thulium palladium platinum antimonide (Tm2PdPtSb2) (P-4m2, No. 115); HISS; net moment 0.67 μB/atom
SnGe3C6 (R3m); r²SCAN; energy of formation 1.05 eV/atom
Y3ScGa4O12 (Pm); rev-vdW-DF2; mean electron mass 0.51 m_e
Cu2SiTe3 (Imm2, No. 44); MS-B86bl; calculated band gap 0.00 eV